Computed values

Crystal, Space group, Method, Result
Y2Au2Sn, P42/mnm, r²SCAN, calculated density 9.82 g/cm3; formation energy with respect to competing phases 40 meV/atom; cohesive energy 4.59 eV/atom; density of states at the Fermi level 0.33 per eV per atom
NbCaN₂, "R-3m, #166", r2SCAN+rVV10, E_f -1.4 eV/atom